Computed values

trigonal tripotassium sodium diselenate by r²SCAN shifted to the HSE06 gap → lowest photon energy with direct absorption coefficient α_dir ≥ 1 μm⁻¹ 6.76 eV, calculated onset–gap separation (E_onset − E_gap) 0.80 eV, lowest photon energy with direct absorption coefficient α_dir ≥ 10 μm⁻¹ 7.12 eV, direct-transition absorption coefficient α(589 nm) 0.00 per μm, ideal solar cell efficiency for a 0.5 μm thick absorber with direct absorption only 0.0 %
monoclinic VZrO4 (P2/c) by r²SCAN+U shifted to the HSE06 gap → lowest photon energy with direct absorption coefficient α_dir ≥ 1 μm⁻¹ 3.05 eV, calculated onset–gap separation (E_onset − E_gap) 0.12 eV, lowest photon energy with direct absorption coefficient α_dir ≥ 10 μm⁻¹ 4.74 eV, direct-transition absorption coefficient α(589 nm) 0.00 per μm, ideal solar cell efficiency for a 0.5 μm thick absorber with direct absorption only 3.1 %